gallium antimonide (GaSb), -1.6% [001] uniaxial strain by PBE+D3 → energy relative to the unstrained cell 1.177 meV/atom, uniaxial stress, positive in tension -0.821 GPa
potassium platinum nickel hydride (K₄PtNiH₄) (P4/mmm, no. 123), -3% [110] uniaxial strain, lateral dimensions fixed by MACE-MPA-0+D3(BJ) (machine-learned potential) → energy relative to the unstrained cell 2.107 meV/atom, uniaxial stress, positive in tension -1.178 GPa
Ta3Ru2Rh2Co5 (Pmm2), -1.5% biaxial strain in the (001) plane by MACE-MPA-0 (machine-learned potential) → energy relative to the unstrained cell 6.873 meV/atom, mean in-plane stress, positive in tension -5.665 GPa
iron carbide (Fe₂C) (Pnnm, no. 58), +3% biaxial strain in (100), no Poisson relaxation by SevenNet-l3i5 (machine-learned potential) → energy relative to the unstrained cell 17.47 meV/atom, mean in-plane stress, positive in tension 9.845 GPa
Cd₂STe (P-4m2, no. 115), +1% (110) biaxial strain by DFT-PBE → energy relative to the unstrained cell 0.615 meV/atom, mean in-plane stress, positive in tension 0.410 GPa
NaLiTaNbO₆ (R3, no. 146), +3.6% [0001] uniaxial strain, lateral dimensions fixed by MACE-MPA-0+D3(BJ) (machine-learned potential) → energy relative to the unstrained cell 4.701 meV/atom, uniaxial stress, positive in tension 3.077 GPa
zirconium tin selenide (ZrSnSe₄), 2D slab, +1.2% in-plane uniaxial strain perpendicular to the shortest lattice vector by PET-MAD-S 1.6 (machine-learned potential) → energy relative to the unstrained cell 0.972 meV/atom, uniaxial stress, positive in tension 0.610 N/m
LiAuF6 (R-3), -0.8% biaxial strain in the (0001) plane by DFT-r2SCAN → energy relative to the unstrained cell 0.169 meV/atom, mean in-plane stress, positive in tension -0.296 GPa
Sb₂FeGaO₆ (R3, no. 146), -3% (0001) biaxial strain by SevenNet-0 (machine-learned potential) → energy relative to the unstrained cell 14.33 meV/atom, mean in-plane stress, positive in tension -6.309 GPa
Fe3Co5 (Amm2), -1.2% biaxial strain in the (001) plane by SevenNet-l3i5 (machine-learned potential) → energy relative to the unstrained cell 3.022 meV/atom, mean in-plane stress, positive in tension -3.693 GPa
LaPt₅ intermetallic (P6/mmm, no. 191), -1.6% [1-100] uniaxial strain by DFT-PBEsol → energy relative to the unstrained cell 3.183 meV/atom, uniaxial stress, positive in tension -3.462 GPa
ruthenium iridium oxide (RuIrO₄) (P-42₁m, no. 113), -3% (110) biaxial strain by MACE-MPA-0 (machine-learned potential) → energy relative to the unstrained cell 35.22 meV/atom, mean in-plane stress, positive in tension -18.06 GPa
cadmium zinc oxide (CdZnO₂) (P3m1, no. 156), +1.5% biaxial strain in (0001), no Poisson relaxation by DFT-PBEsol → energy relative to the unstrained cell 4.093 meV/atom, mean in-plane stress, positive in tension 3.317 GPa
TiNbGe2Si2 (C2), -0.5% uniaxial strain along [100] by PET-MAD-S 1.6 (machine-learned potential) → energy relative to the unstrained cell 0.293 meV/atom, uniaxial stress, positive in tension -1.238 GPa
BaHfAl₄ intermetallic (F-43m, no. 216), +1% (111) biaxial strain by MACE-MPA-0 (machine-learned potential) → energy relative to the unstrained cell 1.721 meV/atom, mean in-plane stress, positive in tension 1.308 GPa
CuGaSSe (Cc, no. 9), +1.5% biaxial strain in (001), no Poisson relaxation by PET-OMat-S (machine-learned potential) → energy relative to the unstrained cell 4.142 meV/atom, mean in-plane stress, positive in tension 2.053 GPa
gallium nitride (GaN), -2% [1-100] uniaxial strain by GFN1-xTB (tight binding) → energy relative to the unstrained cell 2.381 meV/atom, uniaxial stress, positive in tension -2.946 GPa
B20 MnSi, +2.4% [110] uniaxial strain by MACE-MPA-0 (machine-learned potential) → energy relative to the unstrained cell 5.910 meV/atom, uniaxial stress, positive in tension 6.662 GPa
Ru3Co2Ga5 (R-3m), -1.5% biaxial strain in the (0001) plane by SevenNet-0 (machine-learned potential) → energy relative to the unstrained cell 5.294 meV/atom, mean in-plane stress, positive in tension -4.214 GPa
WC-type NbN (P-6m2, no. 187), +1% [0001] uniaxial strain by MACE-MPA-0 (machine-learned potential) → energy relative to the unstrained cell 2.200 meV/atom, uniaxial stress, positive in tension 6.453 GPa
tungsten molybdenum carbide (WMoC) (P3m1, no. 156), -4.5% [1-100] uniaxial strain by PET-OMat-S (machine-learned potential) → energy relative to the unstrained cell 31.56 meV/atom, uniaxial stress, positive in tension -17.24 GPa
H₄MgZnO₄ (C2/m, no. 12), +1.5% [010] uniaxial strain by DFT (LDA) → energy relative to the unstrained cell 0.794 meV/atom, uniaxial stress, positive in tension 2.289 GPa
tungsten molybdenum nitride (WMo₂N₃) (P-3m1, no. 164), +0.8% (0001) biaxial strain by PET-MAD-S 1.6 (machine-learned potential) → energy relative to the unstrained cell 2.032 meV/atom, mean in-plane stress, positive in tension 3.989 GPa
lithium sodium oxide (LiNaO) (P4/nmm, no. 129), -2.4% biaxial strain in (001), no Poisson relaxation by WC → energy relative to the unstrained cell 5.959 meV/atom, mean in-plane stress, positive in tension -3.988 GPa